DFT results

r2SCAN gives the 193Ir Mössbauer spectrum of Cs₂Rb₃IrO₆ (C2/m, no. 12) an Ir Mössbauer isomer shift with respect to iridium metal of 1.34 mm/s.
r²SCAN+rVV10 predicts that Cs₄Bi₂CdCl₁₂ (R3̄m, no. 166) has a mean Bader charge on cesium atoms of 0.89 e, a mean Bader charge on bismuth atoms of 1.72 e, a mean Bader charge on cadmium atoms of 1.23 e and a mean Bader charge on chlorine atoms of -0.68 e.
r2SCAN predicts that LaNiAl₆ (P4/mmm, no. 123) has an electron count per formula unit in the interstitial region of 0.58.
r²SCAN+U predicts that FeGeSbO6 (P-31c) has a mean Bader charge on iron atoms of 2.02 e, a mean Bader charge on germanium atoms of 2.53 e, a mean Bader charge on antimony atoms of 3.07 e and a mean Bader charge on oxygen atoms of -1.27 e.
r2SCAN predicts that Sc3NiRu2 (Cmmm) has an elastic stiffness constant C11 of 224 GPa, an elastic stiffness constant C12 of 110 GPa, an elastic stiffness constant C13 of 83.9 GPa, an elastic stiffness constant C22 of 222 GPa, an elastic stiffness constant C23 of 87.3 GPa and an elastic stiffness constant C33 of 253 GPa.
HSE06 predicts that RbLiCoO₃ (Cmcm, no. 63) has a calculated band gap Eg of 1.89 eV.
r2SCAN gives BaNb(PO4)2 (C2/m) a magnetization M of 0.00 μB/atom.
r²SCAN+rVV10 gives RbNa2Np3S8 (Cm) a closest Np–S contact distance of 2.58 Å, a closest Na–S contact distance of 2.73 Å and a closest Rb–S contact distance of 2.98 Å.
r2SCAN predicts that Sc₄Ni₂RhGa (R3̄m, no. 166) has a slope of ln(magnetic moment) vs. ln(volume) of 6.23 and a bulk modulus (K) of 112 GPa.
r2SCAN gives La2Ni3RuGe4 (P-4m2) an elastic shear modulus of 66.5 GPa, a modulus of elasticity in tension of 170 GPa, a Poisson's ratio (μ) of 0.28, a volumetric mass density of 8.09 g/cm³, a bulk modulus (K) of 127 GPa and an elastic anisotropy index Aᵁ of 0.26.
r2SCAN gives Sc6InGa (Pm-3) an enthalpy of formation of -0.30 eV per atom.
r2SCAN predicts that LiTl₂AlCl₆ (Fm3̄m, no. 225) has a mean Bader charge on lithium atoms of 0.92 e, a mean Bader charge on thallium atoms of 0.80 e, a mean Bader charge on aluminum atoms of 2.48 e and a mean Bader charge on chlorine atoms of -0.83 e.
r²SCAN+rVV10 gives ZrSnTe₄ (Cmc2₁, no. 36) a calculated band gap Eg of 0.35 eV.
r²SCAN+rVV10 shifted to the HSE06 gap predicts that K₃BiPu₂Se₆ (C2/m, no. 12) has a n(0) of 2.31, an ε∞ of 5.34, an optical constant n at 589 nm of 2.43, a long-wavelength Δn of 0.192, a birefringence Δn at 589 nm of 0.252 and a direct optical absorption onset E_onset at 1 μm⁻¹ of 2.83 eV.
r2SCAN predicts that Ca₂Au₃InAl₄ (P4̄m2, no. 115) has an elastic shear modulus of 29.1 GPa, a modulus of elasticity in tension of 78.1 GPa, a Poisson's ratio (μ) of 0.34, a volumetric mass density of 7.16 g/cm³, a bulk modulus (K) of 81.4 GPa and an elastic anisotropy index Aᵁ of 0.23.
r2SCAN gives Ca₂Ag₃ZnAl₄ (P4̄m2, no. 115) a reflectance at 450 nm of 51 %, a reflectance at 550 nm of 67 %, a reflectance at 633 nm of 66 % and a reflectance at 650 nm of 66 %.
r2SCAN predicts that Ba₂Rh₂In₃ (C2/m, no. 12) has a per-atom electron population of the occupied In(5p) states of 2.3 and an occupied In 5p band centre relative to EF of -2.53 eV.
r2SCAN gives BaLa7Mg5Nb3O24 (Cm) a hole effective mass along the b axis of 0.81 m_0, a hole eff. mass (2° from c) of 13 m_0 and a hole effective mass at 2° from the a* axis of 44 m_0.
HSE06 predicts that Sr₁₁Os₄O₂₄ (C2/c, no. 15) has a magnitude of the largest Os magnetic moment within atomic spheres of 0.88 μ_B.
r2SCAN predicts that Y₅RhGa₂ (Pbam, no. 55) has a bandwidth of hyperbolic dispersion of 0.00 eV and an absorptive part ε2 of the interband dielectric function averaged from 800 to 2500 nm of 34.
r²SCAN+rVV10 shifted to the HSE06 gap predicts that Tl₂Cd(CO₃)₂ (R3̄m, no. 166) has an ordinary index no at 589 nm (E ⊥ c) of 2.06 and a refractive index n in the crystallographic c direction at λ = 589 nm of 1.84.
r2SCAN predicts that La₃AuIn₃Ge₂ (P6̄2m, no. 189) has a resistivity × MFP, worst axis of 30.2 ×10⁻¹⁶ Ω m².
r2SCAN gives beryllium aluminium silicate (P6/mcc, no. 192) an electron effective mass m* of 0.54 m_0.
r²SCAN with spin–orbit coupling predicts that Sr₈Sb₅I (I4̄, no. 82) has a valence-band spin-orbit splitting ΔSO of 0.51 eV, a hole-band spin splitting of 0.00 meV and a conduction-band spin splitting of 0.00 meV.